First-principles data

crystal & system & theory & remark & result \\
\hline
dissociation of adsorbed Ru(C$_2$H$_5$) into adsorbed Ru(CH$_3$CH) and H on Ru(10$\bar{1}$1) & - & rev-vdW-DF2 & this method puts whole depositions too far uphill & reaction energy with each species adsorbed separately -0.17 eV \\
(001)-(2×1) surface of Ge, clean away from the reaction site & reaction SiH2CH3* → SiH2* + CH3* (decomposition of an adsorbed fragment; the group's CH3 moves to a surface Ge atom that is two bonds from its site, and its Si atom bonds to a surface Ge atom that is two bonds from its site) at the two atoms of one dimer (Ge-SiH2CH3 and Ge-H), 2.56 nm² simulation cell & rev-vdW-DF2//r2SCAN+rVV10 & not checked against measurements; a state with two lone dangling bonds may have a lower, spin-polarized form & net energy change on reaction, ΔE 0.59 eV \\
splitting of Al(C$_2$H$_5$)Cl* into AlCl* and C$_2$H$_5$* on the RuAl(100) surface with aluminum as the outermost layer & - & RPBE//rev-vdW-DF2 & this method puts whole depositions too far uphill & reaction energy with each species adsorbed separately 0.31 eV \\
surface reaction ZnCl(ads) → Zn(ads) + Cl(ads) on Co(0001) & - & rev-vdW-DF2 & this method puts whole depositions too far uphill & reaction energy with each species adsorbed separately -0.32 eV \\
the reaction IrF* + H* → Ir* + HF* on Ir(211) & - & optB88-vdW//rev-vdW-DF2 & this method puts whole depositions too far uphill & reaction energy with each species adsorbed separately 1.23 eV \\
β-Si3N4(0001) with 6.0 OH and 6.0 NH per nm² & reaction O-H* + RuCp2 → O-Ru(C5H5)* + CpH (RuCp2 = bis(cyclopentadienyl)ruthenium), 1.50 nm² cell & r2SCAN+rVV10 & not checked against measurements; the slab has a lower form & E(adsorbed products) − E(separated reactants) 0.48 eV; reaction energy between isolated reactants and isolated products 2.13 eV; gaseous product desorption energy 1.65 eV \\
clean molybdenum (110) surface & reaction BuPO3H2 → O2P(OH)Bu* + H* (by O-H scission; BuPO3H2 = butylphosphonic acid), 1.12 nm² periodic slab model & rev-vdW-DF2//r2SCAN+rVV10 & not checked against measurements & annealed-surface reaction energy, separated reactants to adsorbed products -3.47 eV \\
SiClI* → SiI* + Cl* on Si-terminated TiSi(210) (b < c < a) & - & r2SCAN+rVV10//rev-vdW-DF2 & not checked against measurements & reaction energy with each species adsorbed separately 0.06 eV \\
clean tungsten (110) surface & reaction Mo(MeCp)(CO)2(NO) → Mo(MeCp)(CO)(NO)* + CO* (Mo(MeCp)(CO)2(NO) = dicarbonyl(methylcyclopentadienyl)(nitrosyl)molybdenum) at a full inhibitor layer of acetic acid (bound by AcOH → C2H3O2* + ½ H2; 7.4 per nm²), 1.48 nm² periodic slab model & rev-vdW-DF2//r2SCAN+rVV10 & not checked against measurements; a product has no bond to the surface, and might desorb; the inhibitors move aside, over an unknown barrier & E(adsorbed products) − E(separated reactants) 1.46 eV \\
CH$_2$C(O)CHC(CH)O* + O* -> CH$_2$C(O)CHC(C)O* + OH* on Rh (211) & - & r2SCAN+rVV10//rev-vdW-DF2 & not checked against measurements; the slab's lower magnetic state isn't used & reaction energy with each species adsorbed separately -0.42 eV \\
Al(CH$_2$CHCH$_2$)(CH$_3$)* dissociation into Al(CH$_2$CHCH$_2$)* and CH$_3$* on the Al/Ni-terminated NiAl(110) surface & - & optB88-vdW//rev-vdW-DF2 & this method puts whole depositions too far uphill & reaction energy with each species adsorbed separately 0.61 eV \\
formation of CCHCHCCHC* and an adsorbed hydrogen atom from CHCHCCHCHC* on silicon-terminated C49-type TiSi$_2$(021) (Miller indices for a < c < b) & - & optB88-vdW//rev-vdW-DF2 & not checked against measurements; the surface itself rearranges & reaction energy with each species adsorbed separately 0.47 eV \\
otherwise clean Si(001)-2×1, with its top layer of Ge & reaction SiH2Cl* → SiH2* + Cl* (decomposition of an adsorbed fragment; the group's Cl moves to a surface Ge atom that is three or more bonds from its site, and its Si atom bonds to a surface Ge atom that is two bonds from its site) at the two atoms of one dimer (Ge-SiH2Cl and Ge-Cl), 2.36 nm² cell & rev-vdW-DF2//r2SCAN+rVV10 & not checked against measurements & reaction energy for forming the product at the most favorable site found 0.09 eV \\
splitting of Co(CO)$_3$* into Co(CO)$_2$* and CO* on the CoSi$_2$(111) surface with silicon as the outermost layer & - & RPBE//rev-vdW-DF2 & this method puts whole depositions too far uphill & reaction energy with each species adsorbed separately -1.00 eV \\
bare wurtzite ZnO(10-10) & reaction HfCl3* → HfCl2* + Cl* (further dissociation; following HfCl4 → HfCl3* + Cl*; the grafted Hf is bonded to three O of the surface), 1.34 nm² cell & ωB97M-V//r2SCAN+rVV10 & not checked against measurements & net energy change on reaction, ΔE -0.44 eV; reaction energy for forming the product at the most favorable site found -1.99 eV \\
CoH(PF$_3$)* dissociation into CoH* and PF$_3$* on the Co/Si-terminated CoSi(100) surface & - & rev-vdW-DF2 & this method puts whole depositions too far uphill & reaction energy with each species adsorbed separately 0.04 eV \\
reaction NH* → H* + N* on Si-terminated ZrSi2(021) (axes c < a < b) & - & RPBE//rev-vdW-DF2 & not checked against measurements & reaction energy with each species adsorbed separately 0.13 eV \\
OH-terminated amorphous Ta$_2$O$_5$ (4.7 OH nm⁻²) & reaction Hf(NMe2)4 → HfC8H24N4(H2)* (in which the surface's O-H bond parts, with what it took from the surface in brackets; Hf(NMe2)4 = tetrakis(dimethylamido)hafnium) at a full inhibitor layer of trimethoxy(propyl)silane (bound by Si(nPr)(OMe)3 + H* → SiC5H13O2* + CH4O; 1.6 per nm²), less one molecule per cell,, 1.27 nm² periodic slab model & ωB97M-V//r2SCAN+rVV10 & not checked against measurements; one patch of a glass that a learned potential made; the slab has a lower form & E(adsorbed products) − E(separated reactants) -2.08 eV \\
the reaction MoO(NH3)* → MoO* + NH3* on Mo/N-terminated β-Mo2N(001) & - & r2SCAN+rVV10//rev-vdW-DF2 & this method puts whole depositions too far uphill; the program warned about an electronic state & reaction energy with each species adsorbed separately 0.23 eV \\
amorphous Al2O3 with 7.2 OH per nm² & reaction [C6H6N]* + Mo(MeCp)(CO)2(NO) → [C6H6N]Mo(MeCp)(CO)(NO)* + CO (Mo(MeCp)(CO)2(NO) = dicarbonyl(methylcyclopentadienyl)(nitrosyl)molybdenum) at a full inhibitor layer of aniline (bound by aniline + OH* → C6H6N* + H2O; 4.5 per nm²), less one molecule per cell,, 1.11 nm² cell & rev-vdW-DF2//r2SCAN+rVV10 & not checked against measurements; one patch of a glass that a learned potential made; the slab has a lower form & E(adsorbed products) − E(separated reactants) 0.65 eV; reaction energy between isolated reactants and isolated products 0.75 eV \\
Al(N(CH$_3$)$_2$)3Br* → Al(N(CH$_3$)$_2$)2Br* + N(CH$_3$)$_2$* on the Al/Sc-terminated Al$_3$Sc(111) surface & - & rev-vdW-DF2 & this method puts whole depositions too far uphill & reaction energy with each species adsorbed separately -0.06 eV \\
amorphous SiO2 with 4.1 OH per nm² & reaction OH* + pyrrole → NC4H4* + H2O, 1.45 nm² cell & r2SCAN+rVV10 & not checked against measurements; one patch of a glass that a learned potential made; the slab has a lower form & E(adsorbed products) − E(separated reactants) 0.35 eV; reaction energy between isolated reactants and isolated products 0.58 eV; gaseous product desorption energy 0.23 eV \\
*AlCl₃ → *AlCl₂ + *Cl on Al₃Ta(110) (Al-terminated) & - & rev-vdW-DF2 & this method puts whole depositions too far uphill & reaction energy with each species adsorbed separately 0.48 eV \\
splitting of adsorbed BHN(C(CH$_3$)(NCH$_3$))(CH$_3$) into surface-bound BH and N,N'-dimethylacetamidinate fragments on the (111) face of nickel & Me-amd: N,N'-dimethylacetamidinate & optB88-vdW//rev-vdW-DF2 & not checked against measurements & reaction energy with each species adsorbed separately 0.51 eV \\